## NiFe in R-3m
DFT-LDA results
remark: doubtful
average v_F: 3.175 10⁵ m/s